Computed values

ordered MgSe$_{0.5}$Te$_{0.5}$ (110) [I$\bar{4}$2d], slab thickness = 8.8 Å / PBEsol / surface energy γ 0.4 J/m²
MoPdSe$_{4}$ [P2$_{1}$/c] / AM05 (remark: doubtful: it includes the strain energy of another functional's geometry) / PdSe$_{2}$–MoSe$_{2}$ mixing energy (Pa$\bar{3}$ endmembers as reference) -108.7 meV atom⁻¹
IrCuIn$_{4}$ [Fmmm], neutral vacancy on the In sublattice (V$_{In}$), 24 atoms/cell / r2SCAN+SOC / density of states N(E) averaged over approximately E$_{F}$ ± 0.4 eV 0.430 states/eV per atom
NbPt$_{12}$Al$_{3}$ [P4/mmm], neutral vacancy on the Al sublattice (V$_{Al}$) (site 2 of 2), 32 atoms/cell / r2SCAN / density of states N(E) averaged over approximately E$_{F}$ ± 0.4 eV 0.552 states/eV per atom
In$_{2}$GaP$_{2}$Sb [Imm2], Pb replacing Ga (Pb$_{Ga}$), 1 out of 5 / HSE06 / computed maximum gap around the Fermi energy 0.603 eV / computed energy of the lowest unoccupied state relative to the highest occupied state 0.000 eV
InGa$_{4}$As$_{2}$Sb$_{3}$ [Cm], neutral As antisite on the Ga site (As$_{Ga}$) (next to 1 As and 3 Sb), 30 atoms/cell / HSE06 / computed energy of the lowest unoccupied state relative to the highest occupied state 0.178 eV
La$_{2}$Pd$_{3}$Ga$_{4}$Sn [P$\bar{4}$m2], neutral H interstitial (H$_{i}$), 30 atoms/cell / r2SCAN / density of states N(E) averaged over approximately E$_{F}$ ± 0.4 eV 0.470 states/eV per atom
Co4AgSe8 [F-43m], (001) surface, 14.9 Å film / HSE06 (remark: doubtful: it includes the strain energy of another functional's geometry) / surface energy γ 0.4 J/m²
ZrTiCoNiGe2 [Pm] / HSE06 / E$_{form}$ -0.6 eV atom⁻¹
Hf2Zr2C3O [R-3m], S substituting for O, 1 in 4 / HSE06 / density of states N(E) averaged over approximately E$_{F}$ ± 0.4 eV 0.257 states/eV per atom
IrNi$_{5}$ [C2/m] / PBEsol / computed VBM–CBM gap 0.0 eV
ZrTi$_{2}$SiO$_{8}$ (010) [Cmmm], slab thickness = 9.7 Å / HISS / E$_{vac}$ − E$_{CBM}$ 5.0 eV